First-principles data

optB88-vdW//r²SCAN+rVV10 predicts that the reaction [C4H10O3P]* + Mo(CO)6 → [C4H10O3P]Mo(CO)5* + CO at a full inhibitor layer of butylphosphonic acid (bound by BuPO3H2 → PC4H10O3* + ½ H2; 5.6 per nm²) on bare TiN(100) surface (1.78 nm² supercell) (remark: not checked against measurements; from a constrained structure, not a true saddle) has a ΔE‡ relative to the separated reactants of 7.13 eV and an energy barrier with respect to the adsorbed state of 7.54 eV.
rev-vdW-DF2//r²SCAN+rVV10 predicts that the reaction Co(CO)3(NO) → Co(CO)2(NO)* + CO* at a full inhibitor layer of aniline (bound by aniline → C6H6N* + ½ H2; 5.4 per nm²) on bare Cu(111) slab (1.48 nm² supercell) (remark: not checked against measurements; a surface atom is drawn up, over an unknown barrier) has a reaction energy to the adsorbed products, relative to the separated reactants of 2.00 eV.
r²SCAN+rVV10 predicts that the reaction O-[C10H23Si]* + HfCp(NMe2)3 → O-Hf(C5H5)(NMe2)2* + [C10H23Si]NMe2 (HfCp(NMe2)3 = (cyclopentadienyl)tris(dimethylamido)hafnium) at a full inhibitor layer of (dimethylamino)dimethyl(octyl)silane (bound by SiMe2(nOct)(NMe2) + H* → SiC10H23* + C2H7N; 2.8 per nm²), less one molecule per cell, on amorphous SiO2 with 4.1 OH per nm² (1.45 nm² cell) (remark: one patch of a glass that a learned potential made; the reference layer relaxed to a lower form; the slab has a lower form) has a length of the reacting Si–N bond in the transition-state structure of 1.99 Å, a length of the reacting Hf–O bond in the transition-state structure of 2.70 Å, a length of the reacting Si–O bond in the transition-state structure of 1.92 Å and a length of the reacting Hf–N bond in the transition-state structure of 2.27 Å.
transition-state theory on rev-vdW-DF2//r²SCAN+rVV10 predicts that the reaction MoCl5 → MoCl4* + Cl* at a full inhibitor layer of acetylacetone (enol) (bound by Hacac + OH* → C5H7O2* + H2O; 3.1 per nm²) on amorphous Ta2O5 with 4.7 OH per nm² (1.27 nm² cell, gas at 10 Pa) (remark: not checked against measurements; a product has no bond to the surface, and might desorb; a surface atom is drawn up, over an unknown barrier; from a constrained structure, not a true saddle; one patch of a glass that a learned potential made; other bonds change too; the product can fall back, so it assumes a further step that takes 1 s; the slab has a lower form; with estimated vibrations) has a log10(net TOF / s⁻¹) at 250 °C, without competing reactions of 1.5, a log10(net TOF / s⁻¹) at 400 °C, without competing reactions of 1.1 and a log10(net TOF / s⁻¹) at 550 °C, without competing reactions of -0.5.